DFT results

interstitial Ni in a-C:H (36 at.% H), net charge -1, Fermi energy at midgap, cell average over ground-state sites / PBEsol on r2SCAN geometries (remark: not checked against measurements; the glass is a bond-switching model) / solution energy referenced to bulk Ni 2.00 eV / solution energy referenced to the isolated Ni atom -3.46 eV
diamond cubic elemental silicon in Fd-3m, Bi_{Si}–Si_{i}, most favourable atomic arrangement for each defect charge / HSE / change in charged-state formation energy at EF = VBM, q = +1, hydrostatic ΔV/V = -1.5% 238 meV / change in charged-state formation energy at EF = VBM, q = +1, hydrostatic ΔV/V = +1.5% -234 meV / ΔEf at -2% biaxial strain in the (001) plane, lowest-energy defect orientation, q = +1, EF = E_VBM 468 meV / ΔEf at +2% biaxial strain in the (001) plane, lowest-energy defect orientation, q = +1, EF = E_VBM -242 meV / formation enthalpy change of the defect in charge state +1 with uniaxial loading along [110] to -1% strain, preferred orientation, Fermi energy at the valence-band edge 132 meV / formation enthalpy change of the defect in charge state +1 with uniaxial loading along [110] to +1% strain, preferred orientation, Fermi energy at the valence-band edge -84 meV
zinc-blende gallium monophosphide, Cd_{Ga}–O_{P}, charge -1, spin 1/2, about C3v symmetry, nucleus: O with 3 Ga at 2.05 Å and 1 Cd at 2.43 Å, part of the defect, 2.05 Å from the atom with the most spin / r2SCAN on HSE06 geometries (remark: this charge is never the stable one; probably depends on the cell's size; in a test radical the isotropic part was over 25% off the all-electron value) / ¹⁷O isotropic hyperfine coupling constant -376 MHz / electron–nuclear dipolar coupling constant T for ¹⁷O (A∥ = A_iso + 2T) -1.21 MHz
c-boron nitride, point defect Cr_{B}, charge -2, spin 5/2, about Td symmetry, nucleus: N with 4 B at 1.53 to 1.58 Å, 4.0 Å from the atom with the most spin, mean of 12 alike / r2SCAN on HSE06 geometries / e²Qq/h (¹⁴N) -0.60 MHz / atomic spin population (Voronoi partitioning) 0.011 electrons
N3Nb4 in I4/mmm, point defect Sn_{i} / optB86b-vdW on r2SCAN geometries (remark: not checked against measurements) / solution energy of Sn relative to bulk Sn 7.16 eV
Cl-covered Rh(100) surface (atomic Cl adlayer), lateral cell area: 1.16 nm² / rev-vdW-DF2 / surface work function at 6.9 adsorbates/nm² 5.82 eV / mean Bader partial charge summed over each adsorbate, at 6.9 adsorbates per square nanometer -0.36 e / surface work function at 7.7 adsorbates/nm² 5.75 eV / mean Bader partial charge summed over each adsorbate, at 7.7 adsorbates per square nanometer -0.36 e / surface work function at 8.6 adsorbates/nm² 5.67 eV / mean Bader partial charge summed over each adsorbate, at 8.6 adsorbates per square nanometer -0.35 e
zinc-blende gallium monoarsenide, As_{Ga}–O_{As}, charge 0, spin 1/2, about C3v symmetry, nucleus: As with 4 Ga at 2.45 to 2.48 Å, 8.31 Å from the atom with the most spin, mean of 6 alike / DD-PBE0 on HSE06 geometries (remark: this charge is never the stable one; the cell is far too small for this state; the isotropic part lacks core polarization) / ⁷⁵As isotropic hyperfine coupling constant a_iso 60.9 MHz / axial component T of the As-75 hyperfine tensor (A∥ = a_iso + 2T) 2.45 MHz
bare β-Si3N4(0001), C atom (in CHO; bonded to H and O, and to N of the surface) of reacted HCOOH (split into OH (on Si) and CHO (on N and Si)), coverage 0.67 per nm² / r2SCAN ΔSCF on r2SCAN+rVV10 geometries (remark: not checked against measurements; the surface is metastable, as it has a lower form; other products may be lower; less sure, as electrons probably drifted into a level that the hole pulls down) / C 1s XPS chemical shift with respect to C bound to H and 2 O in gas-phase HCOOH -2.06 eV / CLS_FS of C 1s with respect to C bonded to H and 2 O in gaseous HCOOH -3.44 eV
α-cristobalite SiO2(101) with a single-silanol surface concentration of 4.9 × 10¹⁴ cm⁻², reaction O-SnI3* + H2O → O-SnI2(OH)* + HI (co-reactant's ligand exchange; following O-H* + SnI4 → O-SnI3* + HI; the grafted Sn is bonded to one O of the surface), lateral cell size 1.63 nm² / RPBE//r2SCAN+rVV10 (remark: not checked against measurements) / energy of adsorption of the unreacted species (exothermic taken as negative) -0.19 eV / reaction energy after byproduct desorption, relative to the separated reactants 0.63 eV / energy of reaction with all products still adsorbed, relative to the isolated reactants 0.65 eV / desorption energy of the gas-phase product -0.02 eV
aluminium (Al) in Fm-3m, complex of two manganese atoms replacing two aluminum atoms, 108-atom host supercell / RPBE on rescaled r2SCAN geometries (remark: the same calculation in r2SCAN missed its lab check on indium's pairs in Cu and Ag; may not be converged with the k-mesh) / binding energy of the lowest-energy configuration found (positive = attractive) 0.059 eV
reaction Ir(EtCp)(chd)* → Ir(cyclo[CH2CHCHCHCHCH])(EtCp)* + H* on Ir(211) precovered with 7.7 NH per nm², 1.82 nm² cell, chd: 1,3-cyclohexadiene / r2SCAN+rVV10//rev-vdW-DF2 (remark: the same calculation in rev-vdW-DF2 missed its lab check on clean surfaces' barriers; it binds differently on the clean surface; the clean surface's value is doubtful) / difference in gas-referenced transition-state energy between the covered and clean surfaces (covered − clean) 3.59 eV
substitutional tungsten (W_Hf) near the interface in an amorphous HfO2-on-SiO2 stack, both layers amorphous, 7-coordinated site (all O) in amorphous HfO2, 0.3 Å away from interface 2 / HISS (remark: one site in one model; includes a wider rearrangement of the stack; not converged with the cell's size; the same calculation in HSE06 missed its lab check) / (-1/-2) charge transition level above the a-HfO2 VBM 4.96 eV / (-2/-3) charge transition level above the a-HfO2 VBM 5.01 eV
fourth transition state in the aqueous cleavage of the Si-Si bond of SiF3-Si(SiH3)(GeH3)2 (a cluster model of SiGe) by OH⁻, 3 further explicit waters, etchant at 1 mol/L, associative path; at this point: H transfer / B3LYP-D4/C-PCM / d(Si–Si) for the bond to the leaving group 4.665 Å / imag. freq. (abs. value) 785 cm-1
amorphous In-Ga-Zn oxide (In:Ga:Zn = 1:1:4), O atom (neighbours Zn at 1.94 Å (which has 4 O), Zn at 1.98 Å (4 O), Zn at 2.01 Å (4 O), Zn at 2.17 Å (5 O); 2.06 Å from the defect) at an O vacancy (charge +2; the missing O was bonded to 4 Zn; nearest metals Zn at 1.9 Å, Zn at 2.0 Å, Zn at 2.2 Å, Zn at 2.5 Å and Zn at 3.4 Å), 1 eV broadening, energy scale calibrated to ZnO's measured peak / r2SCAN with half a core hole (remark: not checked against measurements; a learned potential made the glass; includes a lasting rearrangement of the glass) / maximum cross-section σ_max of the 1st of 2 O K-edge absorption peaks 1.27 Mb / maximum cross-section σ_max of O K-edge absorption peak 2 of 2 0.73 Mb
a-Ga-Zn-O (cation ratio Ga:Zn = 1:2), O atom (bonded to 1 Ga and 2 Zn; 3.92 Å from the defect) at interstitial H (charge -1; as a hydroxyl; nearest metals Zn at 2.2 Å, Zn at 2.4 Å, Zn at 2.5 Å, Zn at 2.6 Å and Zn at 2.7 Å) / HSE06 on r2SCAN geometries (remark: such values missed their lab check; a learned potential made the glass; metals trap two of the electrons, and in HSE06 such forms are almost never as stable as charge +1; includes a lasting rearrangement of the glass) / ¹⁷O quadrupolar coupling constant C_Q 3.79 MHz
substitutional indium (In_Hf) near the interface in an amorphous HfO2-on-InGa3Zn2O8 stack, both layers amorphous, 6-coordinated site (all O) in amorphous HfO2, 0.4 Å away from interface 1 / HSE (remark: one site in one model; involves a charge at which the stack's own anions bond to each other; not converged with the cell's size; this method missed its lab check) / U_eff = E(q+1) + E(q−1) − 2E(q) at q = 0 -0.94 eV
rutile TiO2 in P42/mnm, Mg on Ti's site next to a vacancy of O, charge +1, spin 1/2, about C1 symmetry, nucleus: Ti with 6 O at 1.87 to 2.10 Å, 4.54 Å from the atom with the most spin, mean of 2 alike / HSE (remark: this charge is never the stable one) / principal titanium-47 hyperfine parameter closest to zero 0.04 MHz / intermediate-magnitude principal value of the ⁴⁷Ti hyperfine tensor 0.06 MHz / principal value of A(⁴⁷Ti) with the largest magnitude -0.66 MHz / core-polarization contribution to the ⁴⁷Ti isotropic hyperfine coupling -0.02 MHz
dissociation of adsorbed CH3CNCH2 into adsorbed CH3CN and CH2 on Ni/Si-terminated NiSi(010) (lattice parameters b < a < c) / r2SCAN+rVV10//rev-vdW-DF2 (remark: the same calculation in rev-vdW-DF2 missed its lab check) / forward activation barrier from the adsorbed reactant 1.19 eV
zinc-blende indium monophosphide in F-43m, O_{P}–Si_{In}, charge +1, spin 1/2, about Cs symmetry, nucleus: In with 3 P at 2.54 to 2.56 Å, with the most spin, mean of 2 alike / PBEsol on HSE06 geometries (remark: this charge is never the stable one) / atomic spin population (Voronoi partitioning) 0.185 electrons
SiH3N(CH3)2/CoSi(100) adsorption system (Co/Si-terminated, 3.4 CO/nm² preadsorbed), lateral cell area: 1.17 nm² / RPBE//rev-vdW-DF2 (remark: the same calculation in rev-vdW-DF2 missed its lab check on clean surfaces; an adsorbed state may be short-lived; it may split as it lands) / Ead (negative = bound) -0.85 eV
zirconium(IV) silicate (ZrSiO4) in I41/amd, F_{O}–La_{Zr}, most favourable atomic arrangement for each defect charge / HSE (remark: the supercell may bias an open shell's anisotropy; not checked against measurements) / change in charged-state formation energy at EF = VBM, q = +1, hydrostatic ΔV/V = -1.5% 382 meV / change in charged-state formation energy at EF = VBM, q = +1, hydrostatic ΔV/V = +1.5% -374 meV / strain-induced shift in formation energy under -2% in-plane biaxial strain on (001), q = +1, EF = E_VBM 560 meV / strain-induced shift in formation energy under +2% in-plane biaxial strain on (001), q = +1, EF = E_VBM -470 meV / formation enthalpy change of the defect in charge state +1 with uniaxial loading along [100] to -1% strain, preferred orientation, Fermi energy at the valence-band edge 100 meV / formation enthalpy change of the defect in charge state +1 with uniaxial loading along [100] to +1% strain, preferred orientation, Fermi energy at the valence-band edge -150 meV
monoclinic ZrO2 in P21/c, Ge on Zr's site next to N on O's site, charge +4, at a 3-fold site of O, C1 symmetry, local vibrational mode: the 2nd highest of 2, mainly a stretch of O-N / HSE06 at r2SCAN's lattice (remark: its lab check passed, but had no case like this) / wave number within the harmonic approximation 1138 cm-1
As dangling bond (back-bonded to two Ga) near the Al2O3/As-terminated GaAs(001) interface, 0.7 Å into the GaAs from interface 1, the upper As-terminated (001) face of GaAs against Al2O3, total charge 0, reaction: among the atoms of As-H + HF, a step that breaks As-H and F-H and forms As-As and H-H / RPBE (remark: one path at one site in one model; the start was held apart, and is no minimum; not checked against measurements) / initial-state energy relative to the isolated neutral passivated site and gas-phase HF 0.43 eV
interstitial O near the interface of amorphous ZrO2 on amorphous Al2O3, 2.6 Å into the amorphous Al2O3 from interface 2, bonded to 2 Al + 1 O at charge +2, bonded to 3 Al at charge -2 / HSE (remark: one site in one model; a metastable level; the defect moves or rebonds away from this site; its depth differs with its charge; this method missed its lab check) / (0/-1) charge transition level above the a-ZrO2 VBM 2.17 eV / conduction band minimum of amorphous ZrO2 minus the (0/-1) charge transition level 2.90 eV / (0/-1) charge transition level above the a-Al2O3 VBM 1.86 eV / conduction band minimum of amorphous Al2O3 minus the (0/-1) charge transition level 3.58 eV
sapphire (aluminum(III) oxide), Cl_{O}–La_{Al}, charge 0, spin 1/2, about C1 symmetry, nucleus: Al with 5 O at 1.79 to 1.95 Å and 1 Cl at 2.25 Å, 3.4 Å from the atom with the most spin / PBEsol on HSE06 geometries (remark: this charge is never the stable one; the isotropic part lacks core polarization) / isotropic hyperfine parameter a for ²⁷Al 75.0 MHz / ²⁷Al anisotropic hyperfine constant b (A∥ = a + 2b) 0.80 MHz
amorphous In-Ga-Zn-O (In:Ga:Zn = 2:3:1), O atom (bonded to 2 In and 1 Ga at 1.83 to 2.15 Å), sample 6, generated by quenching, no defect introduced / r²SCAN (remark: such values missed their lab check; a learned potential made the glass) / ¹⁷O quadrupolar coupling constant C_Q 5.55 MHz / EFG asymmetry parameter η 0.63
Si0.5Ge0.5(100)-(2×1), with one Cl on each dimer atom, etch step (*Ge)(*Si)GeCl2 + Cl(g) → (*Si)GeCl3 + *Ge• (Cl• breaking the Ge-Ge back bond; once the site has reacted with 1 Cl2), at a site where one Ge atom starts bonded to Cl at 2.18, Cl at 2.27, Si at 2.44, Ge at 2.53 Å, 1.22 nm² cell / transition-state theory on RPBE//r2SCAN+rVV10 (remark: r2SCAN+rVV10 missed its lab check on barriers; includes the strain of a crowded layer; one random arrangement of the alloy; semilocal DFT tends to lower or remove radicals' barriers; the saddle may be that of another motion; without the halogen atom's spin-orbit coupling) / log10(rate/s⁻¹) per free site, from the gas at 1 Torr and 25 °C 1.7 / log10(rate/s⁻¹) per free site, from the gas at 1 Torr and 250 °C 2.7 / log10(rate/s⁻¹) per free site, from the gas at 1 Torr and 600 °C 3.3
adsorbate-free W (110) facet, surface W atom (bonded to 10 W, and to N of the adsorbate; 0.2 Å above the adsorbate-free surface's top heavy atom; one of 3 alike) beside intact adsorbed Ti(NMe2)4, adsorbate coverage of 0.88 per nm² / r2SCAN on r2SCAN+rVV10 geometries (remark: at best metastable, as a reacted form is lower) / net Bader charge of the tungsten atom in the ground state 0.22 e / final-state Bader charge of W, including the core-hole charge -0.39 e / spread of the W 4f7/2 initial-state shifts across like atoms (highest minus lowest) 0.14 eV
titanium disilicide (TiSi2) in Fddd, point defect Ir_{Ti}, rich limits from the elemental reference phases or the onset of spontaneous vacancy formation, neglecting secondary compound phases / optB86b-vdW on r2SCAN geometries (remark: not checked against measurements) / dissolution energy of Ir from bulk Ir (Ti-rich) 0.75 eV / dissolution energy of Ir from bulk Ir (Si-rich) -0.90 eV
substitutional nitrogen (N_O) near the interface in an amorphous SiO2-on-InGaZnO4 stack, both layers amorphous, 2-coordinated site (all Si) in amorphous SiO2, 5.5 Å away from interface 1 / HSE (remark: one site in one model) / net spin moment of the cell at charge +3 2 Bohr magnetons / shortest bond length of the N atom, to O, charge state +3 1.233 Å / q_IAO(N), charge state +3 0.00 e / maximum on-site spin moment from Hirshfeld partitioning, on N, charge state +3 1.23 Bohr magnetons
HMe-amd adsorbed on Al-terminated NiAl(100), HMe-amd: N,N'-dimethylacetamidine / rev-vdW-DF2 / d(N_ads–Al_surf), shortest 2.01 Å / d(C_ads–Al_surf), shortest 2.13 Å / maximum C–N bond distance in the adsorbate 1.53 Å / intra-adsorbate C–C bond length 1.52 Å
N at a subsurface interstitial site of the Si/Ti-terminated Ti5Si3(0001) surface, least strongly bound atom of the N adlayer (10.4 nm⁻², 5 per cell), lowest-energy site at a depth of up to 2.15 Å, other adatoms remaining on the surface / BEEF-vdW on rescaled rev-vdW-DF2 geometries (remark: the same calculation in rev-vdW-DF2 missed its lab check on pure metals; metastable, as a structure with one of the layer's atoms under the surface lies lower; reference state: metastable, as a structure with one of the layer's atoms under the surface lies lower) / energy relative to adsorbed N -3.20 eV